## gas-phase dissociative ionization e⁻ + nPrCHO → nPr⁺ (rearranged) + HCO + 2 e⁻, parent molecule: butanal
r2SCAN-D4//ωB97X-D3(BJ) results
thermodynamic threshold (T = 0 K): 10.52 eV

## gas-phase dissociative electron attachment e⁻ + ZrF(NMe2)2 → Zr(NMe2)2 + F⁻
B2GP-PLYP-D3(BJ)//ωB97X-D3(BJ) results
remark: not checked against measurements; a ground state's spin is unsure
thermodynamic threshold (T = 0 K): 3.63 eV

## electron-induced ion-pair dissociation of gaseous InCl₂(NiPr₂) into the InCl₂⁻ anion and a rearranged NiPr₂⁺ cation
ωB97M-V//ωB97X-D3(BJ) results
remark: not checked against measurements
thermodynamic threshold (T = 0 K): 4.24 eV

## electron-induced dipolar dissociation of gaseous CH₃CF₂ into F⁻ and CH₃CF⁺, parent molecule: 1,1-difluoroethyl radical
PBE0-D3(BJ)//ωB97X-D3(BJ) results
remark: not checked against measurements
thermodynamic threshold (T = 0 K): 10.34 eV

## the gas-phase dissociative electron attachment e⁻ + SnMe2Br2 → SnMeBr2⁻ + CH3
CCSD(T)//ωB97X-D3(BJ) results
remark: not checked against measurements
thermodynamic threshold (T = 0 K): -0.34 eV

## WCl₃⁻ + NH₂ channel of dissociative attachment to WCl₃(NH₂) in the gas phase
PBE0-D3(BJ)//ωB97X-D3(BJ) results
remark: not checked against measurements
thermodynamic threshold (T = 0 K): 1.76 eV

## gas-phase dissociative ionization e⁻ + EtPO3H2 → PO(OH)2⁺ + C2H5 + 2 e⁻, parent molecule: ethylphosphonic acid
CCSD(T)//ωB97X-D3(BJ) results
remark: not checked against measurements
thermodynamic threshold (T = 0 K): 11.96 eV

## gas-phase ion-pair formation e⁻ + Ga(allyl)2 → Ga(allyl)⁺ + allyl⁻ + e⁻
B2GP-PLYP-D3(BJ)//ωB97X-D3(BJ) results
remark: not checked against measurements
thermodynamic threshold (T = 0 K): 7.43 eV

## Cl-loss channel forming CoHCl⁻ in DEA to gaseous CoHCl₂
B2GP-PLYP-D3(BJ)//ωB97X-D3(BJ) results
remark: not checked against measurements; spin-contaminated
thermodynamic threshold (T = 0 K): 0.13 eV

## gas-phase dissociative electron attachment e⁻ + InMe2(CH2tBu) → InMe2 + CH2tBu⁻
PBE0-D3(BJ)//ωB97X-D3(BJ) results
remark: not checked against measurements
thermodynamic threshold (T = 0 K): 2.52 eV

## gas-phase dissociative ionization e⁻ + Hf(NMe2)3(NEtMe) → Hf(NMe2)3⁺ + NEtMe + 2 e⁻
PBE0-D3(BJ)//ωB97X-D3(BJ) results
remark: not checked against measurements
thermodynamic threshold (T = 0 K): 9.19 eV

## the gas-phase dissociative electron attachment e⁻ + WHF → WH⁻ + F
ωB97M-V//ωB97X-D3(BJ) results
remark: not checked against measurements
thermodynamic threshold (T = 0 K): 4.72 eV

## the gas-phase ion-pair formation e⁻ + Si(OMe)3(OtBu) → Si(OMe)3⁺ + OtBu⁻ + e⁻
PBE0-D3(BJ)//ωB97X-D3(BJ) results
remark: not checked against measurements
thermodynamic threshold (T = 0 K): 9.64 eV

## Cl-loss channel forming Hf(OH)₃⁻ in DEA to gaseous HfCl(OH)₃
PBE0-D3(BJ)//ωB97X-D3(BJ) results
remark: not checked against measurements
thermodynamic threshold (T = 0 K): 4.88 eV

## gas-phase dissociative electron attachment e⁻ + OtBu → Me2CO + CH3⁻, parent molecule: tert-butoxyl radical
CCSD(T)//ωB97X-D3(BJ) results
remark: not checked against measurements
thermodynamic threshold (T = 0 K): 0.02 eV

## gas-phase dissociative electron attachment e⁻ + MoCp2F2 → MoCpF2⁻ + Cp
ωB97M-V//ωB97X-D3(BJ) results
remark: not checked against measurements
thermodynamic threshold (T = 0 K): 1.16 eV